Simulation summary

- gaseous GaF3(OMe2), name: (dimethyl ether)trifluorogallium: ωB97X-D3(BJ) centre-to-ligand Ga–F distance 1.762 Å, Ga–O interatomic distance 1.997 Å, minimum F-Ga-F angle 116 degrees, max. bond angle F-Ga-F 120 degrees, minimum bond angle θ(F–Ga–O) 98 degrees, maximum F–Ga–O valence angle 100 degrees